Calculated properties

We ran r2SCAN+rVV10//rev-vdW-DF2 on the reaction Al(C2H5)3* + TiCpCl3* → Al(C2H5)3Cl* + TiCpCl2* on Al-terminated γ-TiAl(110) (remark: the same calculation in rev-vdW-DF2 missed its lab check; the energy of spin polarization is rev-vdW-DF2's; may be too high, as its change with spin is borrowed; only an estimate, as no saddle converged; the slab's lower magnetic state isn't used) and found that its activation barrier from the separately adsorbed reactants is 0.40 eV.

When Ba at a substitutional site in cubic diamond (C) is calculated with DFT-HSE06, the distance from the Ba atom to its nearest neighbour, C (charge +2) is 2.07 Å, the displacement of the Ba atom from the lattice site (charge +2) is 0.06 Å, the distance from the Ba atom to its nearest neighbour, C (charge +1) is 1.92 Å, the displacement of the Ba atom from the lattice site (charge +1) is 0.29 Å, the distance from the Ba atom to its nearest neighbour, C (charge 0) is 1.91 Å and the displacement of the Ba atom from the lattice site (charge 0) is 0.33 Å.

We ran rev-vdW-DF2 on CH adsorbed on Rh(111) precovered with 7.9 O per nm² (1.01 nm² cell) (remark: this method missed its lab check on clean surfaces; the layer rearranges into a higher form than its reference, and a lower one may exist; the search may have missed a lower arrangement of the layer) and found that its formation energy (against CH4(g) and H2(g)) is 1.44 eV and its change in adsorption energy from the clean surface (positive if weaker) is 0.85 eV.

We ran rev-vdW-DF2//r2SCAN+rVV10 on bis(ethylcyclopentadienyl)ruthenium adsorbed on a full inhibitor layer of hexafluoroacetylacetone (enol) (bound by Hhfac + NH2* → C5HO2F6* + NH3; 1.7 per nm²), less one molecule per cell, on a-Si3N4 slab terminated by NH2 (4.3 nm⁻²) and NH (4.3 nm⁻²) (simulation cell cross-section 1.16 nm²) (remark: not checked against measurements; one patch of a glass that a learned potential made; the slab has a lower form) and found that its molecular adsorption energy (negative if bound) is -1.08 eV.

We ran r2SCAN + transition-state theory on amorphous indium gallium zinc oxide (In:Ga:Zn = 1:1:4 in atomic ratio) with interstitial hydrogen (N = 156 atoms, sample 5) (remark: a learned potential made the glass; not checked against measurements) and found that its ratio of the proton's diffusivity to the deuteron's (at 100 °C) is 2.1, its ratio of the proton's diffusivity to the deuteron's (at 200 °C) is 1.7, its ratio of the proton's diffusivity to the deuteron's (at 300 °C) is 1.6 and its ratio of the proton's diffusivity to the deuteron's (at 400 °C) is 1.5.

We ran r2SCAN+rVV10 on wurtzite GaN with Zn on 16.7% of the cation sites and Hf on 16.7% of the cation sites ((0001) film at -2% biaxial strain, one quasi-random Ga32Zn8Hf8N48 cell) (remark: not checked against measurements) and found that its static permittivity perpendicular to c (at fixed strain) is 10.36 and its static permittivity along c (at fixed strain) is 12.15.

When the intermediate in the aqueous cleavage of the Si-O bond of Si(CH=CH2)(OH)2-OSiH3 (a cluster model of a low-k film or a silane's monolayer) by water (3 further explicit waters, in pure water, associative path; at this point: adduct) is calculated with ωB97M-V/SMD//B3LYP-D4, the Si-O Wiberg bond order (bond to the leaving group) is 0.54, the intrinsic atomic orbital charge on the central Si is 1.74 e and the intrinsic atomic orbital charge on the leaving O is -1.04 e.

When a substitutional Ge impurity at the Ga site neighboring the Ga vacancy in β-Ga2O3 (C2/m) (charge 0, spin 1, on the Ga site with 4 O at a mean 1.84 Å and the Ga site with 4 O at a mean 1.84 Å, about C2h symmetry, nucleus: Ga with 6 O at 1.92 to 2.08 Å, 1.98 Å from the atom with the most spin, mean of 4 alike) is calculated with r2SCAN on HSE06 geometries, the quadrupole coupling eQVzz/h of ⁶⁹Ga is 10.9 MHz and the net spin on the atom (in its Voronoi cell) is -0.007 electrons.